First-principles data

| crystal | space group | system | functional | remark | result |
|---|---|---|---|---|---|
| BaScAlB2O7 | R3 | - | r²SCAN | doubtful | hole mass (harmonic mean over directions) 3.324 m_e |
| cubic Cl6 Cs1 Rb1 Sn1 | #216 | - | LDA (VWN) | doubtful | hole mass (harmonic mean over directions) 1.532 m_e |
| monoclinic Ag1 Co2 Na1 O4 | #12 | - | GGA-PBEsol | doubtful | hole mass (harmonic mean over directions) 3.297 m_e |
| orthorhombic ordered In0.25Al0.625Ga0.125As | #44 | - | GGA-PBEsol | - | hole mass (harmonic mean over directions) 0.157 m_e; energy of mixing from InGa3As4 and InAl3As4 in the Amm2 structure 0.669 meV/atom |
| tetragonal In2 Te5 | #87 | - | GGA-PBEsol | - | hole mass (harmonic mean over directions) 0.291 m_e; shear modulus (Hill average) 15.26 GPa; Young's modulus (Hill average) 36.37 GPa; elastic constant C11 42.32 GPa; elastic constant C12 3.48 GPa; elastic constant C13 8.44 GPa |
| monoclinic La3 Nb2 O14 Y3 | #5 | - | GGA-PBE | - | hole mass (harmonic mean over directions) 1.760 m_e |
| Ga4Sc2AlInO12 | P1 | - | GGA-PBEsol | - | hole mass (harmonic mean over directions) 5.096 m_e; shear modulus (Hill average) 54.86 GPa; Young's modulus (Hill average) 146.9 GPa; highest zone-centre vibration of the computed cell 748.7 cm⁻¹; energy of mixing from Ga2ScAlO6 and Ga2ScInO6 in the P1 structure -16.50 meV/atom |
| Ba3Zr2SnO9 | P-3m1 | - | GGA-PBEsol | doubtful | hole mass (harmonic mean over directions) 1.133 m_e |
| rhombohedral Cl6 Ni1 Ti1 | #146 | nanosheet, 2L | rev-vdW-DF2 | doubtful | hole mass (harmonic mean over directions) 4.243 m_e |
| ordered W0.5Mo0.5Se0.25S0.75Te | - | nanosheet | r²SCAN | - | hole mass (harmonic mean over directions) 4.835 m_e; energy of mixing from WMoS2Te2 and WMoSe2Te2 as such sheets -1.816 meV/atom |
| monoclinic ordered In0.5Ga0.5ScO3 | #8 | - | LDA | - | hole mass (harmonic mean over directions) 2.057 m_e |
| 2H-WTe2 | - | nanosheet, 2L | SCAN | - | hole mass (harmonic mean over directions) 0.384 m_e |